Computed values

- trigonal rubidium hexafluorogermanate: HSE06 calculated E_gap 8.8 eV